First-principles data

According to RPA@r2SCAN, tetragonal CoRhNi4Si6 (space group I4/mmm, no. 139) (remark: doubtful: the cell and its end members may not have kept one structure) has a CoNi2Si3–RhNi2Si3 mixing energy (P4/mmm endmembers as reference) of 6.946 meV atom⁻¹.